First-principles data

According to revM11, monoclinic LuS2 (space group C2/m) has a theoretical smallest direct gap of 8.321 eV. According to DFT-HSE06, tetragonal CsNaPo (space group P4/nmm) has a theoretical smallest direct gap of 2.123 eV and a median energy of the optical transitions of 5.026 eV. At the DFT-r2SCAN level, cubic Ba6ZrO8 (space group Fm-3m) (+2.25% [110]/[001] shear strain) shows a theoretical smallest direct gap of 3.018 eV. At the HISS level, monoclinic C7H5P (space group Pc) shows a theoretical smallest direct gap of 4.371 eV. According to evGW0@r²SCAN, rhombohedral Sb2Te3 (space group R-3m) (+2.4% [11-20]/[1-100] shear strain) has a theoretical smallest direct gap of 0.285 eV. At the DFT-r2SCAN level, orthorhombic AgAlS2 (space group Amm2) shows a theoretical smallest direct gap of 0.584 eV. Experimentally, AgAlS2 (chalcopyrite, I-42d) has a band gap of 3.13 eV. According to PBE0, gamma-MgH2 (-1.6% strain applied along the [010] axis) has a theoretical smallest direct gap of 5.466 eV. At the GW (G0W0 from HSE06) level, monoclinic CdTiSi2O7 (space group C2) shows a theoretical smallest direct gap of 5.769 eV and a median energy of the optical transitions of 12.00 eV. At the HSE06@PBE level, orthorhombic Al4CO4 (space group Cmc21) (+1.5% axial strain along [001] at fixed cross-section) shows a theoretical smallest direct gap of 5.171 eV. According to HSE06+D3(BJ), C5H8NO3PS (space group P21/c) (at 4.5 GPa) has a theoretical smallest direct gap of 3.781 eV and a hole mass (harmonic mean over directions) of 3.298 m_e. According to HSE06+D3(BJ), triclinic C13H12N2O2 (space group P-1) (under 3 GPa pressure) has a theoretical smallest direct gap of 3.446 eV. According to DFT-HSE06, rhombohedral Ge5S2Se2Te (space group R3m) has a theoretical smallest direct gap of 0.939 eV. At the HSE06@PBE level, triclinic HfZr3O8 (space group P1) ((001)-plane biaxial strain: +0.75%) shows a theoretical smallest direct gap of 6.091 eV. According to HSE06+D3(BJ), triclinic C28H24N2O4S4 (space group P-1) (under 1.5 GPa pressure) (remark: doubtful: the cell isn't fully relaxed) has a theoretical smallest direct gap of 1.911 eV. According to rVV10, triclinic C4H20Cl6Ir2O6 (space group P-1) (-1.5% strain applied along the [100] axis) has a theoretical smallest direct gap of 1.929 eV. According to DFT-HSE06, monoclinic In3GaPAs3 (space group Cm) ((001)-plane biaxial strain: -2%) has a theoretical smallest direct gap of 0.691 eV. At the DFT-HSE06 level, rhombohedral Ba6MoWO12 (space group R-3) (+2% biaxial strain in (10-10), no Poisson relaxation) shows a theoretical smallest direct gap of 3.968 eV and a mean in-plane stress, positive in tension of 3.516 GPa. At the DD-r²SCANH level, trigonal NaAlSe2 (space group P-3m1) shows a theoretical smallest direct gap of 3.744 eV. At the r²SCAN+D4 level, monoclinic C6H3Cl2NO2 (space group P21/m) (under 6 GPa pressure) shows a theoretical smallest direct gap of 2.101 eV. According to r²SCAN-L, trigonal Te (space group P3121) (-1.2% strain applied along the [0001] axis) has a theoretical smallest direct gap of 0.707 eV. In experiments on unstrained Te (P3121), the band gap is 0.33 eV (0 K). According to r²SCAN0, monoclinic BeCdHg4Zn2Te8 (space group Cm) (under 2 GPa pressure) has a theoretical smallest direct gap of 1.696 eV. According to MVS, trigonal ZrSn2Se6 (space group P-31c) (keeping the ZrSn2S6 lattice) has a theoretical smallest direct gap of 1.056 eV. At the WC level, rhombohedral KLaIn2Cl6 (space group R3) shows a theoretical smallest direct gap of 3.309 eV. At the HSEsol level, triclinic C16H14IN3O2 (space group P1) shows a theoretical smallest direct gap of 3.987 eV.